Calculated properties

TM run on Ca2Ru3O8 (P1), phosphorus on the oxygen site (site 7 of 8), 1 in 16 (remark: doubtful: it includes the strain energy of another functional's geometry) finished: energy of substitution = 3.0 eV
r2SCAN run on AuCuInSn3 (P3m1), As substituting for Sn (site 4 of 6), 1 in 18 finished: energy of substitution = 0.1 eV
HSE06 run on wolframite-type nickel molybdate, beryllium on the nickel site, 1 in 4 (remark: not the ground state; doubtful: it includes the strain energy of another functional's geometry) finished: energy of substitution = -2.1 eV
r2SCAN run on PdCuTe4 (P2/m), selenium on the tellurium site (next to 1 Cu and 2 Pd), 1 in 32 finished: energy of substitution = 0.0 eV